| Compound | Theory | Remark | Result |
|---|---|---|---|
| LaScO3/CaZrO3 on LaScO3(001) | a dielectric-dependent hybrid + spin-orbit coupling | this method failed a lab check: barrier for electrons | conduction band lineup (CaZrO3 measured from LaScO3) -0.583 eV |
| monoclinic V2O5(001) with an orthorhombic PdF4(110) overlayer | r²SCAN+rVV10 | - | separation work 0.14 J/m^2; minimum interfacial distance 2.38 Å; interface dipole 0.27 eV |
| orthorhombic WP2(010) with a cubic LaMg(100) overlayer | r²SCAN+rVV10 | - | separation work 3.11 J/m^2; minimum interfacial distance 2.60 Å; ΔΦ (LaMg relative to WP2) -2.53 eV |
| Ni(001)/monazite-structured LaPO4(001) interface | r²SCAN+rVV10 | this method failed a lab check: a work of adhesion's change between two substrates | ideal work of separation (W_sep) 1.10 J/m^2; work of adhesion W_ad (at most 2γ_metal) 1.10 J/m^2; contact angle θ 129 ° |
| Ir3Zr/a-SiO2 | r2SCAN | a learned potential made the glass | effective work function of the metal on the dielectric 4.328 eV; work function of the separated electrode 3.850 eV; unrelaxed work of separation 1.401 J/m^2 |
| Re(0001)/spinel-structured MgGa2O4(001) interface | r²SCAN+rVV10 | - | metal–substrate distance 2.31 Å |
| trigonal SiTe2(0001) with a trigonal Ni2In3(0001) overlayer | r²SCAN+rVV10 | - | separation work 0.95 J/m^2; minimum interfacial distance 2.82 Å; ΔΦ (Ni2In3 relative to SiTe2) -0.70 eV |
| cubic ScN(100) with a rhombohedral As(0001) overlayer | r²SCAN+rVV10 | this method failed a lab check: work of separation | separation work 0.59 J/m^2 |
| Pt(111)/spinel-structured ZnAl2O4(001) interface | r²SCAN+rVV10 | - | metal–substrate distance 1.75 Å |
| antiferroelectric PbZrO3(011) with a monoclinic MoO2(100) overlayer | r²SCAN+rVV10 | this method failed a lab check: work of separation | separation work 1.19 J/m^2 |
| Ni3Si on top of GaP(001) | r2SCAN | - | interfacial energy per unit area (γ_int) 1.14 J/m^2 |
| tetragonal SnO(001) with a cubic LaMg(100) overlayer | r²SCAN+rVV10 | - | minimum interfacial distance 3.56 Å; interface dipole -1.36 eV |